DFT results

We ran r2SCAN meta-GGA on Ti<sub>3</sub>RuZn<sub>2</sub> (space group #123) (uniaxial ε_[001] = +3%, ε<sub>⊥</sub> = 0) and found that its nearest-neighbor distance averaged over all atoms is 2.703 Å, its shortest Ru–X distance (X in the first shell) is 2.668 Å and its maximum first-shell Ru–neighbour separation r<sub>max</sub> is 2.668 Å.

We ran DFT (PBEsol) on Mn<sub>2</sub>Fe<sub>2</sub>Pd<sub>3</sub> (space group #44) (shear strain of +6.75% between the [100] and [010] directions) (remark: doubtful) and found that its nearest-neighbor distance averaged over all atoms is 2.472 Å, its shortest Mn–X distance (X in the first shell) is 2.370 Å and its maximum first-shell Mn–neighbour separation r<sub>max</sub> is 2.979 Å.

When MgSiB<sub>4</sub> (space group #191) (lattice parameters set to MgAlB<sub>4</sub> values) is calculated with r2SCAN meta-GGA, the nearest-neighbor distance averaged over all atoms is 1.973 Å and the Si-site bond length averaged over the 12 nearest neighbours is 2.372 Å.

When Fe3Cu2Co2 (space group C2/m) (on the lattice of Ru3Cu2Co2) is calculated with DFT (PBEsol), the nearest-neighbor distance averaged over all atoms is 2.527 Å and the Fe-site bond length averaged over the 12 nearest neighbours is 2.581 Å.

When rock-salt cadmium(II) telluride (space group #225) (ε<sub>biax</sub> = +1.5% in the (110) plane, all other strains zero) is calculated with r2SCAN meta-GGA, the nearest-neighbor distance averaged over all atoms is 3.065 Å, the shortest Cd–X distance (X in the first shell) is 3.065 Å and the maximum first-shell Cd–neighbour separation r<sub>max</sub> is 3.088 Å.

When Mo12Al3Ir (space group Fm-3) (on the lattice of Mo12Co3Ir) is calculated with r2SCAN meta-GGA, the nearest-neighbor distance averaged over all atoms is 2.508 Å and the Al-site bond length averaged over the 12 nearest neighbours is 2.739 Å.

We ran HSE06+D3 on Bi3SbSeTe5 (space group R3m) (+3% biaxial strain in the (0001) plane, other dimensions held) and found that its nearest-neighbor distance averaged over all atoms is 3.055 Å, its shortest Te–X distance (X in the first shell) is 3.023 Å and its maximum first-shell Te–neighbour separation r<sub>max</sub> is 3.277 Å.

We ran r2SCAN meta-GGA on Nb3Au (space group Pm-3n) (+3% biaxial strain in the (111) plane, other dimensions held) and found that its nearest-neighbor distance averaged over all atoms is 2.736 Å, its shortest Nb–X distance (X in the first shell) is 2.660 Å and its maximum first-shell Nb–neighbour separation r<sub>max</sub> is 3.323 Å.

We ran HSE06 hybrid DFT on ordered Cs<sub>2</sub>Rb<sub>0.5</sub>K<sub>0.5</sub>Sb (space group #189) (lattice parameters set to Cs<sub>4</sub>RbKBi<sub>2</sub> values) and found that its nearest-neighbor distance averaged over all atoms is 3.871 Å and its Sb-site bond length averaged over the 11 nearest neighbours is 4.069 Å.

When Fe<sub>2</sub>Ga<sub>2</sub>Se<sub>5</sub> (space group #164) (lattice parameters set to Fe<sub>2</sub>Ga<sub>2</sub>S<sub>5</sub> values) is calculated with r²SCAN+rVV10, the nearest-neighbor distance averaged over all atoms is 2.373 Å.

We ran r2SCAN meta-GGA on ordered Cs<sub>1.5</sub>K<sub>1.5</sub>Sb (space group #166) (lattice parameters set to Cs<sub>3</sub>K<sub>3</sub>As<sub>2</sub> values) and found that its nearest-neighbor distance averaged over all atoms is 3.553 Å and its Sb-site bond length averaged over the 4 nearest neighbours is 3.416 Å.

When Y<sub>4</sub>Rh<sub>2</sub>Co<sub>2</sub>BC (space group #139) (uniaxial ε_[001] = -1.5%, ε<sub>⊥</sub> = 0) is calculated with DFT (PBEsol), the nearest-neighbor distance averaged over all atoms is 2.276 Å, the shortest Co–X distance (X in the first shell) is 1.747 Å and the maximum first-shell Co–neighbour separation r<sub>max</sub> is 1.796 Å.

We ran r2SCAN meta-GGA on vanadium(IV) sulfide (space group #136) (shear strain of +2.25% between the [001] and [110] directions) and found that its nearest-neighbor distance averaged over all atoms is 2.286 Å, its shortest S–X distance (X in the first shell) is 2.281 Å and its maximum first-shell S–neighbour separation r<sub>max</sub> is 2.394 Å.

When Ta3In2Te6 (space group R32) (on the lattice of Ta3In2Se6) is calculated with DFT (PBEsol), the nearest-neighbor distance averaged over all atoms is 2.760 Å and the Te-site bond length averaged over the 3 nearest neighbours is 2.715 Å.

When UPt<sub>2</sub>Sn (space group #194) (ε<sub>biax</sub> = +2.4% in the (0001) plane, all other strains zero) is calculated with DFT (PBEsol), the nearest-neighbor distance averaged over all atoms is 2.813 Å, the shortest Pt–X distance (X in the first shell) is 2.798 Å and the maximum first-shell Pt–neighbour separation r<sub>max</sub> is 2.843 Å.

When VAu (space group #123) (uniaxial ε_[001] = +3%, ε<sub>⊥</sub> = 0) is calculated with r2SCAN meta-GGA (remark: doubtful), the nearest-neighbor distance averaged over all atoms is 2.724 Å and the shortest Au–X distance (X in the first shell) is 2.724 Å.